DFT results

DFT (PBEsol) run on magnesium metagermanate in Cm, #8 finished: formation enthalpy = -2.00 eV atom⁻¹; vs observed: MgGeO3 (phase not stated): formation enthalpy -1208.3 kJ/mol (298 K)